Simulation summary

At the r²SCAN on r²SCAN+rVV10 geometries level, an N atom (in C8H24N4Ta; bonded to 2 C and Ta; one of 2 alike) of the adsorbed product of the step O-H* + Ta(NMe2)5 → O-Ta(NMe2)4* + HNMe2 on OH-terminated m-HfO2(001) (7.6 bridging OH nm⁻²) (adsorbed at an areal density of 0.95/nm²) (remark: the product may have lower forms) shows a ground-state Bader charge of N of -1.24 e, a N Bader charge (core-hole state, incl. hole charge) of -1.18 e, an increase in the adsorbate's Bader electron population with the core hole (an overestimate of the charge transfer) of 0.25 and a difference between the highest and lowest initial-state N 1s shifts of like atoms of 0.08 eV.

At the r²SCAN level, a complex of a Sc-for-Al substitution and a Mg-for-Al substitution (Sc_{Al}–Mg_{Al}) in wurtzite aluminum nitride (charge state -1) shows a QTAIM charge of a single N atom 1.3 Å away from the defect centre of -2.20 e, a QTAIM charge of a single N atom 2.0 Å away from the defect centre of -2.37 e, a 2-atom average of the N net atomic charge (Bader) at 2.6 Å from the defect center of -2.26 e, a 2-atom average of the Al net atomic charge (Bader) at 2.7 Å from the defect center of 2.40 e, a 2-atom average of the N net atomic charge (Bader) at 3.1 Å from the defect center of -2.37 e and a QTAIM charge of a single N atom 3.4 Å away from the defect centre of -2.27 e.

According to r²SCAN on r²SCAN+rVV10 geometries, an N atom (bonded to 2 N, and to Zr of the surface) of intact adsorbed benzotriazole on pristine monoclinic ZrO2(-111) (adsorbed at an areal density of 0.75/nm²) has a ground-state Bader charge of N of -0.12 e.

At the r²SCAN on r²SCAN+rVV10 geometries level, a surface N atom (bonded to 2 H and Si, and to In of the adsorbate; 0.1 Å below the adsorbate-free surface's top heavy atom) beside the adsorbed product of the step N-H* + InMe3 → N-InMe2* + CH4 on silicon (100) surface (2×1) whose dimers each carry one hydrogen atom and one NH2 group, with all the groups on the same side of the row (adsorbed at an areal density of 0.85/nm²) (remark: the product may have lower forms) shows a ground-state Bader charge of N of -1.59 e and a N Bader charge (core-hole state, incl. hole charge) of -1.39 e.